A Ti-for-Al substitution in Sc2InAlO6 (space group R3, rhombohedral) (1 in 4) was studied in PET-OMat-S (machine-learned potential), where its ΔE_sub equals -0.20 eV. Within LDA, a Sb-for-Si substitution (site 3 of 3) in MoSi3C4 (space group P3m1, trigonal) (1 in 12) (remark: doubtful: it includes the strain energy of another functional's geometry) is found to have a ΔE_sub of 3.34 eV. Within r²SCAN+rVV10, a P-for-O substitution (site 2 of 3) in MoO3-II (space group P21/m, monoclinic) (1 in 24) is found to have a ΔE_sub of 4.98 eV. A K-for-Cs substitution (10-fold site) in Cs2P3 (space group Fmmm, orthorhombic) (1 in 12) was studied in PET-MAD-S 1.6 (machine-learned potential), where its ΔE_sub equals 0.17 eV. A Bi-for-Sn substitution in CdSnP2 (space group R3m, rhombohedral) (1 in 7) was studied in PBE, where its ΔE_sub equals 0.81 eV. Nb substituting for Ta in Ta3Pb (space group Pm-3n) (1 in 24) was studied in PBEsol, where its ΔE_sub equals -0.25 eV. A Li-for-Zn substitution in Mg5Zn (space group P2/m, monoclinic) (1 in 4) was studied in WC (remark: doubtful: it includes the strain energy of another functional's geometry), where its ΔE_sub equals -0.22 eV. An In-for-Al substitution (next to 6 Al, 2 Cu and 4 W) in W2CuAl5 (space group P4/mmm, tetragonal) (1 in 20) was studied in PET-OMAD-S (machine-learned potential), where its ΔE_sub equals 1.24 eV. Within MACE-MPA-0 (machine-learned potential), a Nb-for-Mo substitution (next to 6 Se) in MoSeTe (space group P-6m2, hexagonal) (1 in 8) (remark: doubtful: it includes the strain energy of another functional's geometry) is found to have a ΔE_sub of -0.55 eV. Br substituting for Te in Hf3SSe4Te (space group P3m1) (1 in 4) was studied in PET-OMat-S (machine-learned potential) (remark: doubtful: it includes the strain energy of another functional's geometry), where its ΔE_sub equals -0.92 eV. Within PBEsol, an Al-for-Si substitution in ordered Sn0.375Si0.125Ge0.5 (space group P-43m, cubic) (1 in 4) is found to have a ΔE_sub of -0.14 eV. Ga substituting for Al in Heusler VMn2Al (space group Fm-3m) (1 in 8) was studied in PET-OMat-S (machine-learned potential), where its ΔE_sub equals 0.33 eV. A Cd-for-Al substitution (12-fold site) in IrCuAl2 (space group Cmme, orthorhombic) (under +1.2% of biaxial strain in the (010) plane (on the ordered crystal's own axes), 1 in 16) was studied in MACE-MPA-0 (machine-learned potential), where its ΔE_sub equals 2.15 eV. Within r²SCAN, N substituting for O (next to 1 Hf and 2 W) in HfW2TiO8 (space group Cmmm) (1 in 16) is found to have a ΔE_sub of 3.05 eV. A F-for-O substitution (next to 2 Ge and 1 Si) in ordered Ge0.5Si0.5O2 (space group Cmmm, orthorhombic) (1 in 16) was studied in PBEsol, where its ΔE_sub equals 2.27 eV. Within MACE-MPA-0 (machine-learned potential), C substituting for N in InGaNAs (space group R3m) (1 in 7) is found to have a ΔE_sub of 1.62 eV.